DFT results

## PbPtWO6 (space group P312)
DFT (r2SCAN) results
harmonic average of the effective mass of holes over crystal directions: 0.656 m0

## BaCaH₂O₂At₂ (space group Cm)
AM05 results
harmonic average of the effective mass of holes over crystal directions: 0.880 m0
mixing energy relative to CaHOAt and BaHOAt in the C2/m structure: 13.31 meV atom⁻¹